Simulation summary

With transition-state theory with Eckart tunneling on r2SCAN-D4//ωB97X-D3(BJ), we obtain for the formation of Co(N(CH3)2)(CO)3 and SiH3CH2CHCH2 from Co(CH2CHCH2)(CO)3 and SiH3N(CH3)2 by gas-phase ligand exchange (remark: not checked against measurements; needs a change of spin, so may be far slower) a log10 k (k in cm³ molecule⁻¹ s⁻¹, 100 °C, triplet path, high-pressure limit) of -49.0, a log10 k (k in cm³ molecule⁻¹ s⁻¹, 200 °C, triplet path, high-pressure limit) of -41.7, a log10 k (k in cm³ molecule⁻¹ s⁻¹, 300 °C, triplet path, high-pressure limit) of -36.9 and a log10 k (k in cm³ molecule⁻¹ s⁻¹, 400 °C, triplet path, high-pressure limit) of -33.5. With transition-state theory with Eckart tunneling on ωB97M-V//ωB97X-D3(BJ), we obtain for the gas-phase ligand exchange RhCp(CO)2 + AlH3 → RhH(CO)2 + AlH2Cp (remark: not checked against measurements; in ωB97M-V at 300 °C it's limited by the products' separation, so only an upper bound; part of the path wasn't followed, so the barrier may be higher; overstated, as the saddle lies below the reactants) a log10 k at 100 °C (high-pressure limit, k in cm³ molecule⁻¹ s⁻¹) of -19.5, a log10 k at 200 °C (high-pressure limit, k in cm³ molecule⁻¹ s⁻¹) of -16.9, a log10 k at 300 °C (high-pressure limit, k in cm³ molecule⁻¹ s⁻¹) of -15.2 and a log10 k at 400 °C (high-pressure limit, k in cm³ molecule⁻¹ s⁻¹) of -14.4. With transition-state theory with Eckart tunneling on ωB97M-V//ωB97X-D3(BJ), we obtain for the gas-phase addition of H2 to WOF4 to form WH(OH)F4 (remark: not checked against measurements; may be far slower at low pressure) a log10 k at 100 °C (high-pressure limit, k in cm³ molecule⁻¹ s⁻¹) of -38.4, a log10 k at 200 °C (high-pressure limit, k in cm³ molecule⁻¹ s⁻¹) of -33.0, a log10 k at 300 °C (high-pressure limit, k in cm³ molecule⁻¹ s⁻¹) of -29.3 and a log10 k at 400 °C (high-pressure limit, k in cm³ molecule⁻¹ s⁻¹) of -26.7. Calculations on the gas-phase reaction MoO2Br2 + SiH3NHSiH3 → MoO2(N(SiH3)2)Br + HBr (second reactant: a molecular model of an imide bridge; surface modeled: silicon nitride) with transition-state theory with Eckart tunneling on PW6B95-D3(BJ)//ωB97X-D3(BJ) (remark: not checked against measurements) yield a log10 k at 100 °C (high-pressure limit, k in cm³ molecule⁻¹ s⁻¹) of -25.4, a log10 k at 200 °C (high-pressure limit, k in cm³ molecule⁻¹ s⁻¹) of -23.3, a log10 k at 300 °C (high-pressure limit, k in cm³ molecule⁻¹ s⁻¹) of -21.9 and a log10 k at 400 °C (high-pressure limit, k in cm³ molecule⁻¹ s⁻¹) of -20.9.